Computed values

Q: What does DFT-r2SCAN give for Li substituting for Pd in PdTl2 (space group I4/mcm) (1 in 8)?
A: The electronic density of states near the Fermi level (within about 0.4 eV) is 0.397 states/eV per atom.

Task: estimate the DFT-PBEsol result for an iodine substitutional on selenium (I_Se) in Hf₅Se₄ (space group I4/m) (site fraction 1/12).
Answer: substitution energy E_sub 1.48 eV

Task: estimate the DFT-r2SCAN result for a tungsten substitutional on tantalum (W_Ta) in TiTa₂B₄ (space group Immm) (site fraction 1/10).
Answer: cell parameter a 3.096 Å, lattice parameter b 3.262 Å, cell length c 13.90 Å, doped-site bond distance d_avg, averaged over the 7 nearest neighbours 2.382 Å and relative change in volume per atom -0.610 %

Q: What does DFT-r2SCAN give for a neutral vacant titanium site (Va_Ti) in Ti₆CN (space group P-31c) (48-site supercell)?
A: The electronic density of states near the Fermi level (within about 0.4 eV) is 0.860 states/eV per atom.